{"compound": "Sn₄As₃", "space_group": "R3̄m, #166", "system": "neutral V(Sn) center (3-fold site), 28-atom cell", "method": "PBEsol", "mean density of states in a window of roughly ±0.4 eV centred on E_F [states/eV per atom]": 0.381}
{"compound": "Mo₃Mn₃Pt₂", "space_group": "P6̄m2, #187", "method": "PBE", "mean density of states in a window of roughly ±0.4 eV centred on E_F [states/eV per atom]": 0.892}
{"compound": "Ta3Al5", "space_group": "P4/mmm", "method": "PBE", "mean density of states in a window of roughly ±0.4 eV centred on E_F [states/eV per atom]": 0.442}
{"compound": "BaFe₂PbO₆", "space_group": "P4/mmm, #123", "method": "PBE+U", "mean density of states in a window of roughly ±0.4 eV centred on E_F [states/eV per atom]": 0.289, "near-E_F spin polarization [%]": 49.09, "maximum local spin moment [μ_B]": 3.753}